Computed values

At the PBE+D3(BJ) level, a neutral O interstitial in NbMoS2Se2 [P3m1] (under -0.8% of biaxial strain in the (0001) plane, 24-atom cell) shows a maximum change in position of a host atom of 0.528 Å. At the GGA-PBEsol level, Cr2VO4 [Fd-3m] shows a volume of 10.5 Å^3/atom. In experiments on LaCl3 (P63/m), the static permittivity is 9.56 (hexagonal, single crystal, along c, 82 K, IR reststrahlen reflection fit). At the GGA-PBEsol level, hexagonal lanthanum trichloride shows a total (electronic + ionic) dielectric constant of 9.2. At the GGA-PBEsol level, ordered InP0.5Sb0.5 [P3m1] shows a calculated HOMO-LUMO energy gap ΔE_HL of 0.000 eV.